First-principles data

1. surface of dried amorphous SiO2, with exposed Si atoms under strain and 1.4 free OH per square nanometre, C atom (bonded to 2 C and Si) of intact adsorbed SiPh(OMe)3, surface coverage 0.69 nm⁻²: HSE06 ΔSCF on r2SCAN+rVV10 geometries (remark: its lab check passed, but had no case like this; one small patch, and a learned potential made the glass; the surface is metastable, as it has a lower form; at best metastable, as a reacted form is lower) BE(C 1s) relative to E_vac of the surface prior to adsorption (single-line experimental calibration) 290.57 eV
2. Cl-terminated Si(100)-(2×1) (one Cl per dimer atom), C atom (in C4H11N; bonded to 3 H and C; one of 3 alike) of reacted tBuNH2 (bonded to the surface, from which Cl came loose), surface coverage 0.85 nm⁻²: r2SCAN ΔSCF on r2SCAN+rVV10 geometries (remark: other products may be lower) BE(C 1s) relative to E_vac of the surface prior to adsorption (single-line experimental calibration) 290.33 eV